First-principles data

tetragonal TiTaN2 (titanium tantalum nitride) [I4_1/amd], interstitial Sn atom (Sn_i), an ordered alloy / optB86b-vdW on r2SCAN geometries (remark: not checked against measurements; it pushes an atom of N off its site) / dissolution energy of Sn, referenced to bulk Sn: 12.94 eV
cubic zirconium mononitride [Fm-3m], in shear on (001) along [100], other stresses relaxed / DFT (r2SCAN) / length of the most stretched Zr–N bond at 17.5% shear strain: 2.350 Å / length of the most stretched Zr–N bond at 21% shear strain: 2.382 Å / length of the most stretched Zr–N bond at 24.5% shear strain: 2.423 Å / length of the most stretched Zr–N bond at 28% shear strain: 2.478 Å / length of the most stretched Zr–N bond at 30.4% shear strain: 2.526 Å / length of the most stretched Zr–N bond at 31.5% shear strain: 2.553 Å